compound & case & theory & remark & barrier of the easiest single hop [eV] & solution energy at the easiest hop's saddle (against bulk Ru) [eV] \\
\hline
Ru atom dissolved interstitially in amorphous TiSi & initially placed in the largest voids and relaxed, averaged over sites & PBEsol on r2SCAN geometries & the same calculation in r2SCAN missed its lab check; a learned potential made the glass; a lower path may be missing; single hops understate the barrier to diffusion & 1.58 & 0.61 \\